First-principles data

NbW2MoS8 (Pmm2), neutral sulfur vacancy (next to 2 Mo and 1 W), 24-atom cell / GFN1-xTB (tight binding) / D(E) averaged from about 0.4 eV below to about 0.4 eV above E_F: 0.348 states/eV per atom
Ga4Te3Se (P3m1), S substituting for Se, 1 in 4 / PET-OMAD-S+D3(BJ) (machine-learned potential) / substitution energy: -0.22 eV
HfSSe (C2/m), 2D sheet, 2 layers / GLLB-SC / electron effective mass: 0.38 m_e
InGaAl2O6 (Cm) / PBE / hole effective mass (harmonic mean over directions): 2.903 m_e / E_mix (ref. GaAlO3 and InAlO3, both Cm): -32.01 meV/atom